indium bismuth telluride (In2BiTe) (Cmcm), (110) surface plane, slab thickness = 9.1 Å; SG4; D(E) averaged from about 0.2 eV below to about 0.2 eV above EF 0.315 states/eV per atom